Calculated properties

compound & space group & system & theory & remark & result \\
\hline
Ge$_4$SeS$_3$ & P$\bar{1}$ & Cu-for-Ge substitution, chemically ordered alloy, 2i lattice site, coordination shell of 2 S and 1 Se with mean radius 2.48 Å & r²SCAN+rVV10 & - & Q$_{Bader}$(Cu), q = 0 0.55 e; Q$_{Bader}$(Cu), q = -1 0.45 e; Q$_{Bader}$(Cu), q = -3 0.27 e \\
HZO & P$\bar{1}$ & Cu-for-Zr substitution, ordered alloy & DFT (r2SCAN) & this charge state isn't settled & Q$_{Bader}$(Cu), q = +3 1.33 e \\
CuCl$_2$ (001) & - & top Cu atom (originally bonded to 4 Cl) carrying 1 NH2 (the surface has 1 Cl fewer), simulation cell with a 1.67 nm² cross-section parallel to the surface & r²SCAN+rVV10 & a lower magnetic state may exist & atomic charge of Cu from Bader analysis 1.02 e; total Bader charge on the ligands -0.36 e; outward relaxation of the Cu atom -0.01 Å; d$_{min}$(Cu–surface) 2.31 Å; N$_b$(Cu–surface), remaining 3 \\
CuCl (110) & - & top Cu atom (originally bonded to 3 Cl) carrying 2 CH3CN, simulation cell with a 1.60 nm² cross-section parallel to the surface & r²SCAN+rVV10 & the whole slab distorted, so it may not be the real surface & atomic charge of Cu from Bader analysis 0.74 e; total Bader charge on the ligands 0.01 e; outward relaxation of the Cu atom 1.64 Å; d$_{min}$(Cu–surface) 2.42 Å; N$_b$(Cu–surface), remaining 1 \\